With r²SCAN, we obtain for Y2Ru5Ga9 in I4/mmm a gallium 4p occupation number per atom of 2.1 and a barycentre of the filled part of the Ga 4p band referenced to the Fermi energy of -3.96 eV.

Calculations on Co2Mn3Cr(PO4)6 in P1 with r2SCAN+U yield an elastic stiffness constant C11 of 235 GPa, an elastic stiffness constant C12 of 111 GPa, an elastic stiffness constant C13 of 105 GPa, an elastic stiffness constant C22 of 235 GPa, an elastic stiffness constant C23 of 105 GPa and an elastic stiffness constant C33 of 236 GPa.

Calculations on C₁₈H₃₄MnN₄O₁₄ in P1̄, triclinic with r2SCAN+rVV10 yield a magnetic moment at the Mn site of 4.18 Bohr magnetons.

Calculations on PuNpO₅ in C2/c, monoclinic with r2SCAN+U yield an E_above_hull of 66 meV atom⁻¹ and a ρ_calc of 8.27 g cm⁻³.